According to SevenNet-l3i5 (machine-learned potential), Hf4SnGeSi2O16 in P-4m2 has an isotropic shear modulus μ (Hill approximation) of 73.77 GPa, an aggregate Young's modulus Y (VRH) of 197.2 GPa, a Γ-point frequency of the computational cell's topmost phonon branch of 978.7 1/cm, an energy relative to the composition-weighted average of Hf₂SnSiO₈ and Hf₂GeSiO₈ in their I-4m2 forms of 3.696 meV/atom, a Poisson's ratio (Voigt–Reuss–Hill average) of 0.336 and a polycrystalline longitudinal sound velocity of 6.478 km/s. At the LDA level, a neutral oxygen vacancy (VO) in cristobalite-type BPO₄ in I-4 (30-atom cell) shows a calculated largest gap near E_F of 6.348 eV and a calculated highest occupied to lowest unoccupied eigenvalue gap of 6.348 eV.